{"formula": "single layer of MoS2 in which 5.7 S per nm² have been exchanged for O", "case": "reaction S(surface) + H2O(g) → O(surface) + H2S(g), periodic surface cell, 1.40 nm² in area", "xc": "rev-vdW-DF2//r²SCAN+rVV10", "remark": "not checked against measurements", "mean reaction energy between zero coverage and this coverage [eV]": 1.22, "mean ΔE_rxn from 2.9 nm⁻² up to this coverage [eV]": 1.29}
{"formula": "O-precovered Mo(110) (θ_O = 0.5 ML, 2×1, threefold hollows) after F adsorption to a coverage of 10.7 nm⁻²", "case": "reaction 1/2 F2(g) → F(surface), periodic surface cell, 1.12 nm² in area", "xc": "RPBE//r²SCAN+rVV10", "remark": "r2SCAN+rVV10 missed its lab check; a rebuilt layer, which a real surface needn't reach", "mean reaction energy between zero coverage and this coverage [eV]": -3.02, "mean ΔE_rxn from 7.2 nm⁻² up to this coverage [eV]": -2.56}